Simulation summary

GeBiSbSe4 (R3m), Sn substituting for Bi, 1 in 4 / rev-vdW-DF2 / lattice constant a: 4.034 Å / lattice constant c: 39.24 Å / mean distance from the doped site to its 6 nearest neighbours: 2.968 Å / change in volume per atom: -1.073 %
orthorhombic ScInGa$_2$N$_4$ (Imma) / PET-MAD-S 1.6 (machine-learned potential) / volume: 10.6 Å³ per atom